single Cu adatom at a B-type step on Cu(111) with Si in every other edge site
functional: transition-state theory on RPBE with r2SCAN+rVV10's prefactor
remark: the same calculation in r2SCAN+rVV10 missed its lab check on barriers; the added element's arrangement is assumed
rate constant k(25 °C) per path for terrace hops: 3.3e+10 s⁻¹
rate constant k(100 °C) per path for terrace hops: 7.7e+10 s⁻¹